{"compound": "Zr3VZn8", "space_group": "R3m, no. 160", "method": "r2SCAN meta-GGA", "average Bader volume of Zr [Å³]": 16.3, "average Bader volume of V [Å³]": 14.9, "average Bader volume of Zn [Å³]": 15.9}
{"compound": "C26H30Cl2F2N4O2Pd", "space_group": "P-1", "method": "r²SCAN+rVV10", "average Bader volume of N [Å³]": 12.0, "average Bader volume of H [Å³]": 6.2, "average Bader volume of Pd [Å³]": 17.9, "average Bader volume of C [Å³]": 8.9, "average Bader volume of O [Å³]": 17.3, "average Bader volume of Cl [Å³]": 32.3}
{"compound": "Rb2LiTaSe4", "space_group": "Fddd, no. 70", "method": "r²SCAN+rVV10", "average Bader volume of Rb [Å³]": 30.6, "average Bader volume of Li [Å³]": 3.5, "average Bader volume of Ta [Å³]": 16.2, "average Bader volume of Se [Å³]": 42.9}
{"compound": "V3Ru5", "space_group": "Cmmm, no. 65", "method": "r2SCAN meta-GGA", "average Bader volume of V [Å³]": 9.1, "average Bader volume of Ru [Å³]": 16.1}
{"compound": "Ca2EuSbBr3", "space_group": "P4/mmm", "method": "r²SCAN+rVV10", "average Bader volume of Ca [Å³]": 15.0, "average Bader volume of Eu [Å³]": 21.2, "average Bader volume of Sb [Å³]": 50.8, "average Bader volume of Br [Å³]": 42.2}
{"compound": "Ti2Cr2C3", "space_group": "C2/m, no. 12", "method": "r2SCAN meta-GGA", "average Bader volume of Ti [Å³]": 8.9, "average Bader volume of Cr [Å³]": 10.7, "average Bader volume of C [Å³]": 11.4}
{"compound": "Zr5SnGe2", "space_group": "I4/mcm, no. 140", "method": "r2SCAN meta-GGA", "average Bader volume of Zr [Å³]": 17.7, "average Bader volume of Sn [Å³]": 31.0, "average Bader volume of Ge [Å³]": 23.4}
{"compound": "Rh2PtInB", "space_group": "P4/mmm, no. 123", "method": "r2SCAN meta-GGA", "average Bader volume of Rh [Å³]": 16.0, "average Bader volume of Pt [Å³]": 18.3, "average Bader volume of In [Å³]": 15.1, "average Bader volume of B [Å³]": 5.8}
{"compound": "In3Sn", "space_group": "I4/mmm, no. 139", "method": "r2SCAN meta-GGA", "average Bader volume of In [Å³]": 25.9, "average Bader volume of Sn [Å³]": 28.8}
{"compound": "Ag3ReBr7", "space_group": "Cm", "method": "r²SCAN+rVV10", "average Bader volume of Ag [Å³]": 22.8, "average Bader volume of Re [Å³]": 15.1, "average Bader volume of Br [Å³]": 32.1}
{"compound": "Sr2MgCu", "space_group": "Amm2", "method": "r2SCAN meta-GGA", "average Bader volume of Sr [Å³]": 26.5, "average Bader volume of Mg [Å³]": 34.5, "average Bader volume of Cu [Å³]": 48.0}
{"compound": "BaSrYWO6", "space_group": "P-1", "method": "r²SCAN+U", "average Bader volume of Ba [Å³]": 22.1, "average Bader volume of Sr [Å³]": 17.2, "average Bader volume of Y [Å³]": 11.9, "average Bader volume of W [Å³]": 9.5, "average Bader volume of O [Å³]": 14.0}
{"compound": "Na2CeS3", "space_group": "C2/m, no. 12", "method": "r2SCAN meta-GGA", "average Bader volume of Na [Å³]": 9.5, "average Bader volume of Ce [Å³]": 18.4, "average Bader volume of S [Å³]": 34.4}
{"compound": "meridianiite-type MgCrO4·11H2O", "method": "r²SCAN+rVV10", "average Bader volume of Mg [Å³]": 4.6, "average Bader volume of Cr [Å³]": 7.4, "average Bader volume of O [Å³]": 19.1, "average Bader volume of H [Å³]": 1.8}
{"compound": "Ru4Rh7Pt", "space_group": "P-1", "method": "r2SCAN meta-GGA", "average Bader volume of Ru [Å³]": 13.4, "average Bader volume of Rh [Å³]": 13.7, "average Bader volume of Pt [Å³]": 15.8}
{"compound": "Ta2Ni3Al", "space_group": "P63/mmc", "method": "r2SCAN meta-GGA", "average Bader volume of Ta [Å³]": 15.3, "average Bader volume of Ni [Å³]": 14.2, "average Bader volume of Al [Å³]": 6.2}